Simulation summary

## Ti$_{6}$RuRh (space group I4/mmm, tetragonal)
PBEsol results
lowest ω$_{opt}$(Γ) (< 0 if imaginary): 160.1 cm⁻¹

## RbGaTe$_{2}$ (space group Ama2, orthorhombic)
TASK results
calculated E$_{g}$: 2.33 eV

## Pb$_{5}$TeSe$_{4}$ (space group C2/m, monoclinic), at 3 GPa
PET-OMAD-S (machine-learned potential) results
average volume per atom: 27.8 A^3/atom

## Sc$_{2}$Se$_{2}$Te (space group Immm, orthorhombic)
r²SCAN results
CBM effective mass: 0.59 m0

## CuPS$_{3}$ (space group P4$_{2}$/mnm, tetragonal), at 2 GPa
GAM results
hole effective mass (harmonic mean over directions): 1.522 m0

## Cs$_{2}$Na$_{2}$HfSe$_{4}$ (space group C222, orthorhombic), constrained to the Cs$_{2}$Ag$_{2}$HfSe$_{4}$ lattice
r²SCAN results
CBM effective mass: 0.84 m0

## YTe (space group P$\bar{6}$m2, hexagonal)
r²SCAN results
density: 6.066 g/cm3
average nearest-neighbour interatomic distance: 3.119 Å
unit-cell parameter a: 4.115 Å
unit-cell parameter c: 4.041 Å
⟨d⟩ from the Y site to its 6 NNs: 3.119 Å

## Ag$_{7}$Ni$_{2}$ (space group Fmmm, orthorhombic)
PET-OMat-S (machine-learned potential) results
bulk modulus B: 101 GPa